DFT results

| formula | case | functional | remark | result |
|---|---|---|---|---|
| Al(CH3)Cl* → AlCl* + CH3* on Mo(321) | - | optB88-vdW//rev-vdW-DF2 | the same calculation in rev-vdW-DF2 missed its lab check | activation energy from the adsorbed reactant 0.22 eV |
| elementary step cyclo[CH(SiI2)CHCHCHCH]_ads → cyclo[CH(SiI)CHCHCHCH]_ads + I_ads at the Si-terminated CoSi2(111) surface | - | r2SCAN+rVV10//rev-vdW-DF2 | the same calculation in rev-vdW-DF2 missed its lab check; the saddle has no imaginary mode on a rigid slab | activation energy from the adsorbed reactant 0.09 eV |
| reaction Al(N(CH3)2)2(EtCp)* → Al(N(CH3)2)2* + (EtCp)* on Al/Co-terminated CoAl(110) | - | rev-vdW-DF2 | this method missed its lab check | activation energy from the adsorbed reactant 0.45 eV; transition-state energy relative to the gas-phase reactant -2.96 eV |
| elementary step SiI2OC(CH3)(CHC(CH3)(O))* → acac* + SiI2* over the Co/Si-terminated CoSi(100) slab | acac: acetylacetonate | optB88-vdW//rev-vdW-DF2 | the same calculation in rev-vdW-DF2 missed its lab check; an adsorbate has partly split; the barrier may be too low, as DFT didn't follow the whole path | activation energy from the adsorbed reactant 0.65 eV |
| *CH3CH2CH2CH2 → *CH3CH2CH2CH + *H over Ir(211) | - | rev-vdW-DF2 | this method missed its lab check | activation energy from the adsorbed reactant 0.07 eV |
| elementary step CH3CH* → CH3C* + H* on the Ru/Si-terminated (110) surface of RuSi in the CsCl structure type | - | optB88-vdW//rev-vdW-DF2 | the same calculation in rev-vdW-DF2 missed its lab check | activation energy from the adsorbed reactant 0.19 eV |
| reaction Ir(Me-amd)(CO)2* → Ir(CO)2* + Me-amd* on Si-terminated IrSi(011) (axes b < a < c) | Me-amd: N,N'-dimethylacetamidinate | RPBE//rev-vdW-DF2 | - | activation energy from the adsorbed reactant 0.25 eV; transition-state energy relative to the gas-phase reactant -1.17 eV |
| reaction Ru(CH2CHCHCH2)(PhEt)* → Ru(PhEt)* + CH2CHCHCH2* on Ru(0001) precovered with 0.6 PhEt per nm² | 1.59 nm² cell, PhEt: ethylbenzene | rev-vdW-DF2 | this method missed its lab check on clean surfaces' barriers; DFT didn't follow the whole path | activation energy from the adsorbed reactant 0.52 eV; transition-state energy relative to the gas-phase reactant -2.27 eV; transition-state energy relative to that on the clean surface, both referenced to the gas phase 0.60 eV |
| Al(CH3)2BrCl* → Al(CH3)BrCl* + CH3* on the Al-terminated γ-TiAl (110) surface | - | RPBE//rev-vdW-DF2 | a lower path, on which other bonds change too, may exist | activation energy from the adsorbed reactant 1.03 eV |
| dissociation of adsorbed CH3C(CH2)OH into adsorbed CH3C(CH)OH and an adsorbed H atom on Si-terminated MnP-type RhSi(011) (axes b < a < c) | - | rev-vdW-DF2 | this method missed its lab check | activation energy from the adsorbed reactant 0.67 eV; transition-state energy relative to the gas-phase reactant -0.43 eV |
| splitting of Ir(C2H4)(CO)3* into Ir(CO)3* + C2H4* on the mixed aluminum/iridium-terminated IrAl(110) surface | - | r2SCAN+rVV10//rev-vdW-DF2 | the same calculation in rev-vdW-DF2 missed its lab check; the barrier may be too low, as DFT didn't follow the whole path; the barrier may be far too high, as the path may not begin at the reactant's lowest pose | activation energy from the adsorbed reactant 0.85 eV |
| the reaction H2* → 2 H* on Si-terminated tetragonal MoSi2(112) precovered with 3.2 CH per nm² | 1.24 nm² cell | r2SCAN+rVV10//rev-vdW-DF2 | the same calculation in rev-vdW-DF2 missed its lab check on clean surfaces' barriers; the surface itself rearranges | activation energy from the adsorbed reactant 0.56 eV; reverse barrier height, Eb,rev, from products at infinite separation on the surface 2.05 eV; transition-state energy relative to the gas-phase reactant 0.48 eV |
| *CH3NC(CH3)N → *CH3C(N)NCH2 + *H over Cu(111) | - | RPBE//rev-vdW-DF2 | - | activation energy from the adsorbed reactant 1.50 eV |
| elementary step SiCl2I* → SiClI* + Cl* over the silicon-terminated (021) facet of C49-phase TiSi2 (axis convention a < c < b) | - | r2SCAN+rVV10//rev-vdW-DF2 | the same calculation in rev-vdW-DF2 missed its lab check; the surface itself rearranges; a bond is so stretched that an adsorbate may be little more than its pieces; the barrier may be far too high, as the path may not begin at the reactant's lowest pose | activation energy from the adsorbed reactant 0.63 eV |
| the reaction Ni(CH3N(CH3)CHCH(CH3)O)* → Ni* + CH3N(CH3)CHCH(CH3)O* on Si-terminated NiSi2(111) | - | RPBE//rev-vdW-DF2 | - | activation energy from the adsorbed reactant 0.45 eV |
| NbI4* → NbI3* + I* on the Si-terminated NbSi2(10-12) surface | - | r2SCAN+rVV10//rev-vdW-DF2 | the same calculation in rev-vdW-DF2 missed its lab check; the surface itself rearranges | activation energy from the adsorbed reactant 0.26 eV |